Computed values

Crystal; Symmetry; Case; Method; Result
Ba4O15SrTa4; P-3m1; -; DFT-PBEsol; conduction-band effective mass 0.86 m_0
IrScY (001); Pnma; 8.6 Å thick film; vdW-DF3-opt2; work function φ 3.27 eV
ordered Sn0.75Ge0.25Se (110); P2/c; 10.5 Å thick film; HISS; theoretical minimum direct band gap 1.047 eV
Bi2CuY (100); P4/nmm; 6.7 Å thick film; DFT-PBEsol; surface energy σ 0.81 J/m^2
AgCdLiS4Si; I-4; -; DFT (r2SCAN); cell volume per atom 21.3 Å³ per atom
Rh2AgSn2; P4/mbm; (100) surface, 11.3 Å film; hybrid DFT (HSE06); theoretical band gap 0.00 eV
Ba3Ir3NiRu2Sb6; F222; -; PBEsol+DMFT; "largest paramagnetic-state d-shell local moment at long times 0.150 μ_B; largest instantaneous d-shell magnetic moment 1.460 μ_B; quasiparticle mass renormalisation 1.100"
AlIn3SbTe3; Immm; -; DFT (r2SCAN); ΔE_f -0.28 eV atom⁻¹
Al2MoRu3 (110); P4/mmm; 8.4 Å thick film; PET-OMAD-S (machine-learned potential); surface energy σ 2.54 J/m^2
CdHg2S2Se4Zn3; P1; -; PET-OMat-S+D3(BJ) (machine-learned potential); cell volume per atom 24.5 Å³ per atom
ordered GaP0.75As0.125Sb0.125; Amm2; V_{Ga} (q = 0) (next to 1 As, 2 P and 1 Sb), 32-atom supercell, elemental reference states; PET-OMAD-S+D3(BJ) (machine-learned potential); defect formation energy 2.39 eV
PtV2; Fmmm; -; optB88-vdW; "DOS near E_F (about ±0.2 eV) 1.199 states/eV per atom; ⟨v_F⟩ 2.891 10⁵ m/s"
Ti2Nb2C3; P-1; neutral Ti-on-Nb antisite, 28-atom cell; DFT (LDA); DOS near E_F (about ±0.4 eV) 0.403 states/eV per atom
ordered Cu3Ag2Zn0.5Cd0.5; Amm2; -; DFT (r2SCAN); ΔE_f 0.08 eV atom⁻¹
Ge3Ni2Zr2; P21/m; Mn_{Ni}, site fraction 1/8; PET-OMat-S (machine-learned potential); substitution energy E_sub 0.74 eV
caesium hexafluorobromate (11-20); R-3m; 11.5 Å thick film; r2SCAN-L; CBM depth below vacuum 4.33 eV